{"formula": "CrMnIr2", "sg": "P4/mmm, no. 123", "xc": "r2SCAN", "saturation magnetisation μ_0M_s [T]": 0.092, "DOS spin polarization at EF [%]": -28}
{"formula": "FeNi5Al4", "sg": "P4/mmm", "xc": "r2SCAN", "unscreened Drude ħω_p [eV]": 5.89, "unscreened plasma energy (minimum over polarisation directions) [eV]": 5.30, "energy of the lowest plasmon mode [eV]": 17.55, "plasmonic figure of merit −ε′/ε″ at 633 nm": 0.14, "solar absorptance αs (opaque) [%]": 39, "T_vis of a 10 nm film [%]": 37}